Relaxed structures from a DFT study of the reaction Si-H* + FeCp2 → Si-Fe(C5H5)* + CpH (ligand exchange on a hydrogen-ended surface) on Si(100)-(2×1), with one H on each dimer atom

They can include metastable forms and reference structures, such as a clean host or a free molecule. Learned potentials proposed many of the starting structures, and made any amorphous part.

A slab (C10FeH34Si56), relaxed in r2SCAN+rVV10 with the first 32 atoms held:
101
Lattice="10.8715 0 0 0 10.8715 0 0 0 27.5" pbc="T T F"
H 0.806 0.806 6.005
H 6.239 0.804 6
H 1.912 1.912 6.005
H 7.35 1.914 6
H 3.524 3.524 6.005
H 8.957 3.522 6
H 4.63 4.63 6.005
H 10.068 4.632 6
H 0.804 6.239 6
H 6.242 6.242 6.005
H 7.348 7.348 6.005
H 1.914 7.35 6
H 3.522 8.957 6
H 8.959 8.959 6.005
H 4.632 10.068 6
H 10.066 10.066 6.005
Si 0 0 6.928
Si 5.436 0 6.928
Si 2.718 2.718 6.928
Si 8.154 2.718 6.928
Si 0 5.436 6.928
Si 5.436 5.436 6.928
Si 2.718 8.154 6.928
Si 8.154 8.154 6.928
Si 4.077 1.359 8.287
Si 9.513 1.359 8.287
Si 1.359 4.077 8.287
Si 6.795 4.077 8.287
Si 4.077 6.795 8.287
Si 9.513 6.795 8.287
Si 1.359 9.513 8.287
Si 6.795 9.513 8.287
Si 8.13 0.023 9.644
Si 5.459 2.694 9.644
Si 10.848 2.741 9.642
Si 8.177 5.412 9.642
Si 2.695 5.459 9.644
Si 0.023 8.131 9.644
Si 5.412 8.178 9.642
Si 2.742 10.848 9.642
Si 1.359 1.359 10.915
Si 4.077 4.076 10.918
Si 6.795 6.795 10.915
Si 9.512 9.513 10.918
Si 6.794 1.359 11.086
Si 9.512 4.076 11.083
Si 1.359 6.795 11.085
Si 4.077 9.513 11.083
Si 0.002 0.001 12.231
Si 2.716 2.717 12.232
Si 5.437 5.438 12.231
Si 8.152 8.152 12.232
Si 5.435 -0.001 12.487
Si 8.154 2.718 12.486
Si 10.87 5.434 12.484
Si 2.719 8.155 12.483
Si 9.592 1.283 13.724
Si 3.997 1.434 13.726
Si 1.433 3.999 13.724
Si 6.719 4.157 13.724
Si 4.155 6.72 13.723
Si 9.434 6.869 13.724
Si 6.87 9.433 13.726
Si 1.284 9.591 13.723
Si 2.209 0.506 14.949
Si 0.507 2.211 14.949
Si 4.923 3.232 14.933
Si 3.222 4.932 14.938
Si 7.647 5.943 14.949
Si 5.941 7.645 14.949
Si 10.368 8.658 14.938
Si 8.667 10.359 14.933
H 2.586 0.122 16.342
H 0.128 2.592 16.342
H 5.301 2.859 16.326
H 2.849 5.306 16.335
H 8.028 5.563 16.342
H 5.557 8.022 16.342
H 10.742 8.285 16.335
H 8.294 10.736 16.326
H 5.64 0.214 16.539
H 7.959 2.513 16.605
C 5.617 0.19 17.619
C 7.949 2.506 17.686
H 4.091 1.748 18.128
H 7.168 9.527 18.124
H 9.459 0.932 18.194
H 6.384 4.026 18.188
C 4.797 1.002 18.459
C 8.744 1.669 18.526
C 7.116 3.307 18.522
C 6.426 10.237 18.457
Fe 6.765 1.331 18.849
C 5.101 0.68 19.814
C 6.107 10.541 19.813
C 8.4 1.952 19.881
C 7.394 2.964 19.879
H 4.668 1.144 20.687
H 6.905 3.375 20.748
H 6.569 10.104 20.685
H 8.806 1.463 20.753

A slab (C10FeH34Si56), relaxed in r2SCAN+rVV10 with the first 32 atoms held:
101
Lattice="10.8715 0 0 0 10.8715 0 0 0 27.5" pbc="T T F"
H 0.806 0.806 6.005
H 6.239 0.804 6
H 1.912 1.912 6.005
H 7.35 1.914 6
H 3.524 3.524 6.005
H 8.957 3.522 6
H 4.63 4.63 6.005
H 10.068 4.632 6
H 0.804 6.239 6
H 6.242 6.242 6.005
H 7.348 7.348 6.005
H 1.914 7.35 6
H 3.522 8.957 6
H 8.959 8.959 6.005
H 4.632 10.068 6
H 10.066 10.066 6.005
Si 0 0 6.928
Si 5.436 0 6.928
Si 2.718 2.718 6.928
Si 8.154 2.718 6.928
Si 0 5.436 6.928
Si 5.436 5.436 6.928
Si 2.718 8.154 6.928
Si 8.154 8.154 6.928
Si 4.077 1.359 8.287
Si 9.513 1.359 8.287
Si 1.359 4.077 8.287
Si 6.795 4.077 8.287
Si 4.077 6.795 8.287
Si 9.513 6.795 8.287
Si 1.359 9.513 8.287
Si 6.795 9.513 8.287
Si 8.131 0.024 9.644
Si 5.461 2.695 9.642
Si 10.848 2.741 9.644
Si 8.177 5.411 9.642
Si 2.695 5.46 9.644
Si 0.023 8.132 9.643
Si 5.412 8.176 9.644
Si 2.74 10.848 9.643
Si 1.357 1.358 10.918
Si 4.081 4.078 10.915
Si 6.794 6.791 10.915
Si 9.514 9.514 10.918
Si 6.796 1.361 11.085
Si 9.51 4.075 11.085
Si 1.358 6.797 11.083
Si 4.075 9.513 11.083
Si -0.001 0.001 12.239
Si 2.722 2.717 12.226
Si 5.437 5.434 12.237
Si 8.154 8.149 12.226
Si 5.434 0.002 12.481
Si 8.153 2.719 12.493
Si 10.87 5.437 12.481
Si 2.716 8.155 12.487
Si 9.589 1.282 13.736
Si 4.003 1.439 13.723
Si 1.44 4.003 13.71
Si 6.717 4.154 13.737
Si 4.152 6.719 13.725
Si 9.432 6.869 13.723
Si 6.869 9.432 13.71
Si 1.281 9.59 13.732
Si 2.215 0.511 14.944
Si 0.518 2.22 14.938
Si 3.221 4.93 14.94
Si 5.942 7.651 14.94
Si 10.36 8.656 14.944
Si 8.651 10.353 14.938
Si 4.923 3.227 14.95
Si 7.644 5.948 14.951
H 2.593 0.141 16.341
H 0.164 2.619 16.33
H 5.287 2.852 16.348
H 2.833 5.305 16.333
H 8.019 5.585 16.348
H 5.566 8.039 16.333
H 10.73 8.279 16.341
H 8.251 10.708 16.33
H 8.464 2.407 16.431
H 10.713 0.149 17.232
C 8.278 2.602 17.477
H 6.67 1.131 17.984
H 9.766 4.203 17.962
C 10.531 0.339 18.279
C 7.327 1.927 18.298
C 8.966 3.554 18.287
H 1.101 1.985 18.747
H 8.876 9.785 18.765
Fe 9.204 1.681 19.035
C 0.33 1.308 19.082
C 9.561 10.553 19.091
C 7.424 2.465 19.616
C 8.437 3.47 19.609
C 9.633 0.244 20.4
C 10.646 1.248 20.395
H 6.855 2.144 20.475
H 8.768 4.044 20.461
H 0.049 1.876 21.228
H 9.007 10.851 21.239

A slab (C10FeH34Si56), relaxed in r2SCAN+rVV10 with the first 32 atoms held:
101
Lattice="10.8715 0 0 0 10.8715 0 0 0 27.5" pbc="T T F"
H 0.806 0.806 6.005
H 6.239 0.804 6
H 1.912 1.912 6.005
H 7.35 1.914 6
H 3.524 3.524 6.005
H 8.957 3.522 6
H 4.63 4.63 6.005
H 10.068 4.632 6
H 0.804 6.239 6
H 6.242 6.242 6.005
H 7.348 7.348 6.005
H 1.914 7.35 6
H 3.522 8.957 6
H 8.959 8.959 6.005
H 4.632 10.068 6
H 10.066 10.066 6.005
Si 0 0 6.928
Si 5.436 0 6.928
Si 2.718 2.718 6.928
Si 8.154 2.718 6.928
Si 0 5.436 6.928
Si 5.436 5.436 6.928
Si 2.718 8.154 6.928
Si 8.154 8.154 6.928
Si 4.077 1.359 8.287
Si 9.513 1.359 8.287
Si 1.359 4.077 8.287
Si 6.795 4.077 8.287
Si 4.077 6.795 8.287
Si 9.513 6.795 8.287
Si 1.359 9.513 8.287
Si 6.795 9.513 8.287
Si 8.13 0.023 9.644
Si 5.459 2.695 9.643
Si 10.848 2.742 9.643
Si 8.177 5.412 9.642
Si 2.694 5.459 9.644
Si 0.023 8.131 9.644
Si 5.412 8.177 9.643
Si 2.741 10.848 9.642
Si 1.361 1.36 10.915
Si 4.077 4.076 10.918
Si 6.794 6.793 10.915
Si 9.512 9.512 10.918
Si 6.794 1.359 11.085
Si 9.512 4.078 11.084
Si 1.358 6.795 11.085
Si 4.076 9.513 11.084
Si 0.002 0.002 12.229
Si 2.717 2.718 12.234
Si 5.435 5.435 12.233
Si 8.151 8.151 12.231
Si 5.433 0 12.485
Si 8.153 2.72 12.484
Si -0.001 5.436 12.487
Si 2.718 8.154 12.486
Si 9.592 1.285 13.719
Si 3.998 1.436 13.728
Si 1.435 3.999 13.727
Si 6.718 4.155 13.727
Si 4.154 6.718 13.725
Si 9.432 6.871 13.726
Si 6.868 9.433 13.722
Si 1.283 9.593 13.724
Si 2.208 0.509 14.949
Si 0.504 2.213 14.949
Si 4.928 3.225 14.946
Si 3.225 4.929 14.946
Si 5.939 7.647 14.949
Si 10.362 8.663 14.937
Si 8.656 10.37 14.93
Si 7.643 5.944 14.95
H 2.584 0.128 16.344
H 0.123 2.592 16.342
H 5.308 2.846 16.34
H 2.847 5.308 16.34
H 8.023 5.565 16.344
H 5.554 8.025 16.34
H 10.746 8.281 16.33
H 8.27 10.761 16.316
H 8.364 8.325 17.311
H 10.692 10.631 17.378
H 6.544 10.156 18.097
H 8.848 1.569 18.155
C 8.095 8.558 18.331
C 10.43 0.003 18.397
C 7.132 9.525 18.746
C 9.456 0.961 18.808
H 9.445 7.223 19.514
C 8.667 7.971 19.497
Fe 8.968 9.981 19.491
H 0.849 9.485 19.584
C 0.106 10.268 19.565
C 9.402 0.947 20.233
C 7.109 9.535 20.172
C 8.057 8.575 20.636
C 10.342 10.852 20.701
H 8.743 1.54 20.848
H 6.502 10.178 20.791
H 8.295 8.367 21.668
H 10.518 10.586 21.732

A slab (C10FeH34Si56), relaxed in r2SCAN+rVV10 with the first 32 atoms held:
101
Lattice="10.8715 0 0 0 10.8715 0 0 0 27.5" pbc="T T F"
H 0.806 0.806 6.006
H 6.239 0.804 6
H 1.912 1.912 6.006
H 7.35 1.914 6
H 3.524 3.524 6.006
H 8.957 3.522 6
H 4.63 4.63 6.006
H 10.068 4.632 6
H 0.804 6.239 6
H 6.242 6.242 6.006
H 7.348 7.348 6.006
H 1.914 7.35 6
H 3.522 8.957 6
H 8.959 8.959 6.006
H 4.632 10.068 6
H 10.066 10.066 6.006
Si 0 0 6.928
Si 5.436 0 6.928
Si 2.718 2.718 6.928
Si 8.154 2.718 6.928
Si 0 5.436 6.928
Si 5.436 5.436 6.928
Si 2.718 8.154 6.928
Si 8.154 8.154 6.928
Si 4.077 1.359 8.287
Si 9.513 1.359 8.287
Si 1.359 4.077 8.287
Si 6.795 4.077 8.287
Si 4.077 6.795 8.287
Si 9.513 6.795 8.287
Si 1.359 9.513 8.287
Si 6.795 9.513 8.287
Si 8.13 0.024 9.644
Si 5.459 2.695 9.644
Si 10.848 2.741 9.643
Si 8.177 5.412 9.643
Si 2.695 5.459 9.644
Si 0.023 8.131 9.644
Si 5.413 8.178 9.643
Si 2.742 10.848 9.643
Si 1.359 1.359 10.915
Si 4.078 4.077 10.919
Si 6.795 6.795 10.915
Si 9.512 9.513 10.919
Si 6.795 1.359 11.086
Si 9.512 4.076 11.084
Si 1.359 6.795 11.085
Si 4.078 9.513 11.084
Si 0.002 0.001 12.232
Si 2.716 2.717 12.232
Si 5.437 5.438 12.232
Si 8.153 8.152 12.232
Si 5.436 0 12.487
Si 8.154 2.719 12.487
Si 10.87 5.435 12.484
Si 2.719 8.155 12.484
Si 9.593 1.284 13.726
Si 3.997 1.435 13.725
Si 1.433 3.999 13.724
Si 6.719 4.157 13.726
Si 4.155 6.721 13.724
Si 9.435 6.869 13.724
Si 6.871 9.433 13.725
Si 1.285 9.591 13.724
Si 2.21 0.507 14.949
Si 0.508 2.212 14.949
Si 4.923 3.231 14.934
Si 3.222 4.932 14.938
Si 7.648 5.944 14.949
Si 5.942 7.646 14.949
Si 10.368 8.658 14.938
Si 8.667 10.359 14.934
H 2.589 0.124 16.342
H 0.13 2.595 16.342
H 5.297 2.855 16.326
H 2.848 5.306 16.336
H 8.031 5.567 16.342
H 5.56 8.025 16.342
H 10.741 8.284 16.336
H 8.292 10.734 16.326
H 5.639 0.203 16.581
H 7.949 2.515 16.563
C 7.959 2.528 17.644
C 5.636 0.201 17.662
H 6.397 4.052 18.145
H 9.484 0.97 18.155
H 4.112 1.764 18.165
H 7.201 9.555 18.171
C 4.827 1.027 18.499
C 8.771 1.711 18.485
C 7.138 3.342 18.48
C 6.462 10.269 18.502
Fe 6.801 1.372 18.849
C 8.45 2.018 19.84
C 7.441 3.026 19.837
C 5.156 0.735 19.856
C 6.167 10.599 19.858
H 4.737 1.215 20.726
H 8.874 1.547 20.714
H 6.967 3.452 20.708
H 6.647 10.183 20.73

A slab (C5FeH28Si56), relaxed in r2SCAN+rVV10 with the first 32 atoms held:
90
Lattice="10.8715 0 0 0 10.8715 0 0 0 27.5" pbc="T T F"
H 0.806 0.806 6.005
H 6.239 0.804 6
H 1.912 1.912 6.005
H 7.35 1.914 6
H 3.524 3.524 6.005
H 8.957 3.522 6
H 4.63 4.63 6.005
H 10.068 4.632 6
H 0.804 6.239 6
H 6.242 6.242 6.005
H 7.348 7.348 6.005
H 1.914 7.35 6
H 3.522 8.957 6
H 8.959 8.959 6.005
H 4.632 10.068 6
H 10.066 10.066 6.005
Si 0 0 6.928
Si 5.436 0 6.928
Si 2.718 2.718 6.928
Si 8.154 2.718 6.928
Si 0 5.436 6.928
Si 5.436 5.436 6.928
Si 2.718 8.154 6.928
Si 8.154 8.154 6.928
Si 4.077 1.359 8.287
Si 9.513 1.359 8.287
Si 1.359 4.077 8.287
Si 6.795 4.077 8.287
Si 4.077 6.795 8.287
Si 9.513 6.795 8.287
Si 1.359 9.513 8.287
Si 6.795 9.513 8.287
Si 5.46 2.693 9.645
Si 10.849 2.743 9.637
Si 8.176 5.413 9.639
Si 2.692 5.461 9.645
Si 5.413 8.176 9.64
Si 2.746 10.847 9.637
Si 8.133 0.018 9.65
Si 0.016 8.136 9.65
Si 1.367 1.365 10.899
Si 4.076 4.077 10.916
Si 6.796 6.795 10.912
Si 9.508 9.511 10.944
Si 6.793 1.355 11.088
Si 9.512 4.076 11.076
Si 1.355 6.798 11.086
Si 4.078 9.513 11.08
Si 0.01 0.018 12.227
Si 2.717 2.717 12.227
Si 5.435 5.438 12.223
Si 8.14 8.15 12.259
Si 8.157 2.72 12.48
Si -0.001 5.428 12.483
Si 2.721 8.156 12.484
Si 5.432 10.865 12.492
Si 9.598 1.291 13.715
Si 3.997 1.438 13.724
Si 1.44 4.001 13.723
Si 6.712 4.149 13.713
Si 4.155 6.717 13.72
Si 9.422 6.837 13.736
Si 1.297 9.613 13.716
Si 6.865 9.443 13.754
Si 10.278 8.737 14.792
Si 0.502 2.223 14.946
Si 4.927 3.226 14.937
Si 3.227 4.93 14.938
Si 8.65 10.395 14.937
Si 2.209 0.523 14.953
Si 7.627 5.926 14.95
Si 5.933 7.64 14.953
H 2.586 0.14 16.349
H 0.125 2.602 16.343
H 5.311 2.849 16.332
H 2.849 5.31 16.333
H 7.994 5.521 16.343
H 5.537 7.978 16.355
H 10.692 8.574 16.402
Fe 9.62 9.664 16.896
H 6.895 9.893 17.43
H 8.075 7.492 17.691
C 7.859 9.713 17.878
C 8.482 8.434 18.024
H 8.577 0.892 18.419
C 8.743 10.698 18.407
C 9.737 8.628 18.684
H 10.453 7.857 18.925
C 9.903 10.015 18.898
H 10.785 10.488 19.306

A slab (C5FeH28Si56, net moment 2 μB), relaxed in r2SCAN+rVV10 with the first 32 atoms held:
90
Lattice="10.8715 0 0 0 10.8715 0 0 0 27.5" pbc="T T F"
H 0.806 0.806 6.005
H 6.239 0.804 6
H 1.912 1.912 6.005
H 7.35 1.914 6
H 3.524 3.524 6.005
H 8.957 3.522 6
H 4.63 4.63 6.005
H 10.068 4.632 6
H 0.804 6.239 6
H 6.242 6.242 6.005
H 7.348 7.348 6.005
H 1.914 7.35 6
H 3.522 8.957 6
H 8.959 8.959 6.005
H 4.632 10.068 6
H 10.066 10.066 6.005
Si 0 0 6.928
Si 5.436 0 6.928
Si 2.718 2.718 6.928
Si 8.154 2.718 6.928
Si 0 5.436 6.928
Si 5.436 5.436 6.928
Si 2.718 8.154 6.928
Si 8.154 8.154 6.928
Si 4.077 1.359 8.287
Si 9.513 1.359 8.287
Si 1.359 4.077 8.287
Si 6.795 4.077 8.287
Si 4.077 6.795 8.287
Si 9.513 6.795 8.287
Si 1.359 9.513 8.287
Si 6.795 9.513 8.287
Si 8.131 0.02 9.649
Si 5.46 2.694 9.644
Si 10.848 2.742 9.635
Si 8.176 5.414 9.644
Si 2.693 5.46 9.644
Si 0.017 8.134 9.648
Si 5.416 8.175 9.644
Si 2.744 10.847 9.636
Si 1.365 1.365 10.9
Si 4.078 4.078 10.916
Si 6.803 6.802 10.924
Si 9.51 9.513 10.937
Si 6.792 1.356 11.087
Si 9.51 4.07 11.076
Si 1.354 6.795 11.084
Si 4.074 9.511 11.077
Si 0.008 0.019 12.223
Si 2.717 2.717 12.227
Si 5.438 5.438 12.227
Si 8.151 8.161 12.27
Si 8.155 2.716 12.485
Si -0.001 5.421 12.476
Si 2.718 8.154 12.48
Si 5.426 10.866 12.483
Si 9.594 1.283 13.725
Si 3.994 1.434 13.722
Si 1.436 3.996 13.722
Si 6.716 4.153 13.72
Si 4.155 6.719 13.719
Si 9.435 6.829 13.741
Si 1.294 9.61 13.712
Si 6.859 9.46 13.754
Si 10.306 8.71 14.823
Si 0.502 2.217 14.95
Si 4.926 3.224 14.936
Si 3.225 4.93 14.936
Si 5.934 7.65 14.95
Si 2.205 0.517 14.953
Si 7.63 5.937 14.958
Si 8.63 10.41 14.972
H 2.586 0.128 16.346
H 0.126 2.599 16.345
H 5.303 2.849 16.333
H 2.847 5.307 16.332
H 7.999 5.535 16.349
H 5.521 7.996 16.344
H 10.739 8.592 16.381
Fe 9.375 9.427 16.892
H 6.72 9.997 17.674
H 7.457 7.417 17.919
C 7.666 9.637 18.047
C 8.041 8.277 18.205
H 8.736 0.665 18.621
C 8.738 10.46 18.561
C 9.345 8.255 18.742
H 9.936 7.369 18.918
C 9.769 9.593 18.994
H 10.719 9.887 19.412

A slab (C5FeH28Si56), relaxed in r2SCAN+rVV10 with the first 32 atoms held:
90
Lattice="10.8715 0 0 0 10.8715 0 0 0 27.5" pbc="T T F"
H 0.806 0.806 6.005
H 6.239 0.804 6
H 1.912 1.912 6.005
H 7.35 1.914 6
H 3.524 3.524 6.005
H 8.957 3.522 6
H 4.63 4.63 6.005
H 10.068 4.632 6
H 0.804 6.239 6
H 6.242 6.242 6.005
H 7.348 7.348 6.005
H 1.914 7.35 6
H 3.522 8.957 6
H 8.959 8.959 6.005
H 4.632 10.068 6
H 10.066 10.066 6.005
Si 0 0 6.928
Si 5.436 0 6.928
Si 2.718 2.718 6.928
Si 8.154 2.718 6.928
Si 0 5.436 6.928
Si 5.436 5.436 6.928
Si 2.718 8.154 6.928
Si 8.154 8.154 6.928
Si 4.077 1.359 8.287
Si 9.513 1.359 8.287
Si 1.359 4.077 8.287
Si 6.795 4.077 8.287
Si 4.077 6.795 8.287
Si 9.513 6.795 8.287
Si 1.359 9.513 8.287
Si 6.795 9.513 8.287
Si 5.461 2.694 9.645
Si 10.849 2.741 9.64
Si 8.178 5.408 9.637
Si 2.693 5.461 9.645
Si 5.41 8.176 9.637
Si 2.741 10.849 9.639
Si 8.136 0.02 9.651
Si 0.018 8.138 9.65
Si 1.358 1.358 10.911
Si 4.077 4.077 10.916
Si 6.789 6.786 10.899
Si 9.515 9.517 10.944
Si 6.799 1.36 11.089
Si 9.512 4.074 11.08
Si 1.356 6.798 11.086
Si 4.077 9.513 11.076
Si 2.715 2.718 12.223
Si 5.436 5.436 12.228
Si 8.135 8.144 12.226
Si 0.004 0.014 12.259
Si 8.16 2.721 12.493
Si 10.869 5.432 12.483
Si 2.726 8.154 12.483
Si 5.432 10.869 12.479
Si 4.004 1.441 13.714
Si 1.437 3.998 13.719
Si 6.716 4.156 13.724
Si 4.153 6.713 13.723
Si 9.412 6.856 13.713
Si 6.863 9.428 13.714
Si 1.317 9.602 13.737
Si 9.582 1.288 13.755
Si 10.287 8.746 14.789
Si 4.927 3.227 14.937
Si 3.223 4.926 14.938
Si 5.931 7.652 14.945
Si 8.629 10.375 14.937
Si 2.226 0.526 14.953
Si 0.514 2.22 14.954
Si 7.631 5.945 14.953
H 2.631 0.159 16.345
H 5.303 2.843 16.332
H 2.843 5.305 16.333
H 8.015 5.568 16.348
H 5.552 8.029 16.343
H 0.177 2.619 16.356
H 10.443 8.318 16.398
Fe 9.347 9.382 16.89
H 9.244 1.238 17.436
H 0.694 10.802 17.775
C 9.355 0.263 17.884
C 10.592 10.444 18.072
H 7.249 10.525 18.347
C 8.304 10.302 18.369
C 10.308 9.196 18.715
C 8.906 9.106 18.876
H 0.157 8.439 18.981
H 8.372 8.246 19.254

A slab (C5FeH28Si56, net moment 2 μB), relaxed in r2SCAN+rVV10 with the first 32 atoms held:
90
Lattice="10.8715 0 0 0 10.8715 0 0 0 27.5" pbc="T T F"
H 0.806 0.806 6.005
H 6.239 0.804 6
H 1.912 1.912 6.005
H 7.35 1.914 6
H 3.524 3.524 6.005
H 8.957 3.522 6
H 4.63 4.63 6.005
H 10.068 4.632 6
H 0.804 6.239 6
H 6.242 6.242 6.005
H 7.348 7.348 6.005
H 1.914 7.35 6
H 3.522 8.957 6
H 8.959 8.959 6.005
H 4.632 10.068 6
H 10.066 10.066 6.005
Si 0 0 6.928
Si 5.436 0 6.928
Si 2.718 2.718 6.928
Si 8.154 2.718 6.928
Si 0 5.436 6.928
Si 5.436 5.436 6.928
Si 2.718 8.154 6.928
Si 8.154 8.154 6.928
Si 4.077 1.359 8.287
Si 9.513 1.359 8.287
Si 1.359 4.077 8.287
Si 6.795 4.077 8.287
Si 4.077 6.795 8.287
Si 9.513 6.795 8.287
Si 1.359 9.513 8.287
Si 6.795 9.513 8.287
Si 5.459 2.695 9.646
Si 10.848 2.743 9.639
Si 8.178 5.41 9.638
Si 2.694 5.459 9.646
Si 0.018 8.136 9.65
Si 5.414 8.176 9.637
Si 2.741 10.848 9.638
Si 8.133 0.02 9.65
Si 1.359 1.36 10.908
Si 4.076 4.076 10.921
Si 6.793 6.79 10.905
Si 9.512 9.514 10.94
Si 6.795 1.36 11.088
Si 9.512 4.077 11.079
Si 1.356 6.797 11.087
Si 4.08 9.513 11.072
Si 0.004 0.017 12.245
Si 2.714 2.714 12.231
Si 5.437 5.439 12.23
Si 8.141 8.144 12.239
Si 8.157 2.725 12.487
Si -0.001 5.429 12.486
Si 2.73 8.155 12.476
Si 5.43 10.868 12.481
Si 9.584 1.297 13.742
Si 3.995 1.432 13.725
Si 1.434 3.994 13.728
Si 6.715 4.156 13.725
Si 4.155 6.719 13.725
Si 9.414 6.841 13.729
Si 6.86 9.435 13.723
Si 1.313 9.601 13.717
Si 10.312 8.718 14.803
Si 4.926 3.224 14.938
Si 3.223 4.929 14.939
Si 8.646 10.374 14.917
Si 2.21 0.513 14.961
Si 0.507 2.214 14.961
Si 7.627 5.942 14.965
Si 5.934 7.654 14.953
H 5.305 2.847 16.335
H 2.847 5.307 16.335
H 5.551 8.028 16.35
H 2.595 0.132 16.354
H 0.147 2.603 16.36
H 8.008 5.56 16.359
H 10.747 8.633 16.378
Fe 9.387 9.461 16.892
H 8.915 1.313 17.751
H 6.934 10.352 17.913
C 9.019 0.304 18.119
C 7.965 10.19 18.188
C 10.194 10.595 18.63
H 0.293 0.192 18.676
C 8.516 9.003 18.749
H 7.987 8.085 18.952
C 9.9 9.247 18.977
H 10.61 8.531 19.362

A slab (C5FeH28Si56), relaxed in r2SCAN+rVV10 with the first 32 atoms held:
90
Lattice="10.8715 0 0 0 10.8715 0 0 0 27.5" pbc="T T F"
H 0.806 0.806 6.006
H 6.239 0.804 6
H 1.912 1.912 6.006
H 7.35 1.914 6
H 3.524 3.524 6.006
H 8.957 3.522 6
H 4.63 4.63 6.006
H 10.068 4.632 6
H 0.804 6.239 6
H 6.242 6.242 6.006
H 7.348 7.348 6.006
H 1.914 7.35 6
H 3.522 8.957 6
H 8.959 8.959 6.006
H 4.632 10.068 6
H 10.066 10.066 6.006
Si 0 0 6.928
Si 5.436 0 6.928
Si 2.718 2.718 6.928
Si 8.154 2.718 6.928
Si 0 5.436 6.928
Si 5.436 5.436 6.928
Si 2.718 8.154 6.928
Si 8.154 8.154 6.928
Si 4.077 1.359 8.287
Si 9.513 1.359 8.287
Si 1.359 4.077 8.287
Si 6.795 4.077 8.287
Si 4.077 6.795 8.287
Si 9.513 6.795 8.287
Si 1.359 9.513 8.287
Si 6.795 9.513 8.287
Si 8.135 0.012 9.64
Si 5.455 2.711 9.642
Si 10.847 2.738 9.639
Si 2.698 5.461 9.639
Si 5.424 8.172 9.64
Si 2.725 10.853 9.642
Si 8.176 5.41 9.652
Si 0.026 8.132 9.652
Si 1.337 1.355 10.93
Si 4.081 4.1 10.931
Si 6.806 6.803 10.936
Si 9.504 9.502 10.936
Si 6.795 1.361 11.052
Si 9.512 4.056 11.085
Si 1.381 6.796 11.085
Si 4.075 9.513 11.051
Si 2.706 2.73 12.22
Si 5.444 5.461 12.263
Si 8.168 8.139 12.286
Si 10.847 10.864 12.262
Si 5.405 0.031 12.425
Si 8.158 2.666 12.48
Si 0.017 5.419 12.458
Si 2.771 8.149 12.48
Si 3.986 1.45 13.705
Si 1.434 4.003 13.721
Si 6.731 4.109 13.688
Si 9.481 6.826 13.723
Si 6.815 9.493 13.674
Si 1.327 9.576 13.686
Si 9.532 1.224 13.803
Si 4.214 6.777 13.805
Si 2.189 0.514 14.913
Si 0.487 2.209 14.938
Si 4.922 3.246 14.914
Si 3.227 4.95 14.938
Si 7.705 5.842 14.907
Si 10.468 8.602 14.905
Si 6.132 7.627 14.958
Si 8.684 10.176 14.953
Fe 6.881 9.431 16.066
H 4.813 0.605 16.182
H 7.927 8.388 16.191
H 2.543 0.14 16.316
H 0.169 2.588 16.349
H 5.294 2.89 16.317
H 2.846 5.267 16.349
H 8.069 5.469 16.308
H 10.839 8.239 16.307
C 5.457 10.847 16.768
H 7.271 1.242 17.025
H 4.218 9.022 17.066
C 6.763 0.307 17.207
C 5.148 9.543 17.229
C 6.268 9.061 17.975
C 7.269 10.075 17.962
H 8.239 10.014 18.429
H 6.348 8.098 18.453

A slab (C5FeH28Si56), relaxed in r2SCAN+rVV10 with the first 32 atoms held:
90
Lattice="10.8715 0 0 0 10.8715 0 0 0 27.5" pbc="T T F"
H 0.806 0.806 6.006
H 6.239 0.804 6
H 1.912 1.912 6.006
H 7.35 1.914 6
H 3.524 3.524 6.006
H 8.957 3.522 6
H 4.63 4.63 6.006
H 10.068 4.632 6
H 0.804 6.239 6
H 6.242 6.242 6.006
H 7.348 7.348 6.006
H 1.914 7.35 6
H 3.522 8.957 6
H 8.959 8.959 6.006
H 4.632 10.068 6
H 10.066 10.066 6.006
Si 0 0 6.928
Si 5.436 0 6.928
Si 2.718 2.718 6.928
Si 8.154 2.718 6.928
Si 0 5.436 6.928
Si 5.436 5.436 6.928
Si 2.718 8.154 6.928
Si 8.154 8.154 6.928
Si 4.077 1.359 8.287
Si 9.513 1.359 8.287
Si 1.359 4.077 8.287
Si 6.795 4.077 8.287
Si 4.077 6.795 8.287
Si 9.513 6.795 8.287
Si 1.359 9.513 8.287
Si 6.795 9.513 8.287
Si 5.46 2.693 9.645
Si 10.849 2.743 9.637
Si 8.177 5.413 9.639
Si 2.693 5.461 9.645
Si 5.413 8.176 9.64
Si 2.746 10.847 9.638
Si 8.133 0.018 9.651
Si 0.016 8.136 9.651
Si 1.368 1.365 10.9
Si 4.076 4.077 10.916
Si 6.796 6.795 10.911
Si 9.508 9.511 10.944
Si 6.793 1.355 11.089
Si 9.513 4.076 11.076
Si 1.355 6.798 11.087
Si 4.08 9.513 11.081
Si 0.01 0.019 12.226
Si 2.718 2.717 12.228
Si 5.436 5.438 12.224
Si 8.139 8.15 12.259
Si 8.157 2.721 12.48
Si 0 5.428 12.483
Si 2.722 8.156 12.484
Si 5.433 10.865 12.494
Si 9.598 1.291 13.715
Si 3.998 1.438 13.725
Si 1.441 4.001 13.724
Si 6.712 4.15 13.714
Si 4.155 6.717 13.72
Si 9.422 6.836 13.735
Si 1.299 9.613 13.713
Si 6.866 9.443 13.756
Si 10.279 8.738 14.787
Si 0.502 2.223 14.946
Si 4.928 3.226 14.938
Si 3.228 4.931 14.939
Si 8.651 10.397 14.939
Si 2.208 0.522 14.953
Si 7.628 5.927 14.952
Si 5.934 7.64 14.954
H 2.585 0.138 16.35
H 0.125 2.601 16.344
H 5.312 2.85 16.333
H 2.849 5.311 16.334
H 7.996 5.524 16.345
H 5.535 7.976 16.356
H 10.702 8.576 16.395
Fe 9.645 9.677 16.892
H 6.919 9.791 17.434
H 8.214 7.46 17.756
C 7.892 9.671 17.882
C 8.576 8.429 18.061
H 8.511 0.899 18.365
C 8.729 10.714 18.379
C 9.824 8.701 18.709
C 9.922 10.101 18.881
H 10.577 7.974 18.971
H 10.783 10.627 19.266
